First-principles data

When PtTiSSe3 (space group C2/m, No. 12) is calculated with rev-vdW-DF2, the mean nearest-neighbour (NN) distance of titanium for a coordination number of 6 is 2.544 Å.
We ran PBEsol on TiHfLa2O7 (space group Imma, No. 74) and found that its mean nearest-neighbour (NN) distance of titanium for a coordination number of 6 is 1.987 Å.
When VTi2ZrC2N2 (space group P2/m, No. 10) is calculated with PBE, the mean nearest-neighbour (NN) distance of titanium for a coordination number of 6 is 2.169 Å and the mean nearest-neighbour (NN) distance of zirconium for a coordination number of 6 is 2.242 Å.
When Zr3TiHfN5 (space group Imm2, No. 44) is calculated with PBEsol, the mean nearest-neighbour (NN) distance of titanium for a coordination number of 6 is 2.202 Å.
When TiHf2GeO8 (space group P2, No. 3) is calculated with PBE, the mean nearest-neighbour (NN) distance of titanium for a coordination number of 6 is 1.992 Å and the mean nearest-neighbour (NN) distance of germanium for a coordination number of 6 is 1.941 Å.
When VTi3O8 (space group C2/m, No. 12) is calculated with PBEsol, the mean nearest-neighbour (NN) distance of titanium for a coordination number of 6 is 1.953 Å.
When Ir2MnTiBr12 (space group C2, No. 5) is calculated with rev-vdW-DF2, the mean nearest-neighbour (NN) distance of titanium for a coordination number of 6 is 2.529 Å and the mean nearest-neighbour (NN) distance of manganese for a coordination number of 6 is 2.633 Å.
We ran PBE on TiZrLaNaO6 (space group P2/m, No. 10) and found that its mean nearest-neighbour (NN) distance of titanium for a coordination number of 6 is 1.985 Å and its mean nearest-neighbour (NN) distance of zirconium for a coordination number of 6 is 2.078 Å.
We ran r2SCAN+D3(BJ) on TiHfSSe3 (space group C2/m, No. 12) and found that its mean nearest-neighbour (NN) distance of titanium for a coordination number of 6 is 2.565 Å.
When Ti2WNbO8 (space group Pm, No. 6) is calculated with r2SCAN, the mean nearest-neighbour (NN) distance of titanium for a coordination number of 6 is 1.968 Å.